Computed values

Se2 Te1 (No. 5) by r2SCAN+rVV10 => volume per atom 29 A^3/atom
Mo2 N2 W1 (No. 139) by PBE => volume per atom 11 A^3/atom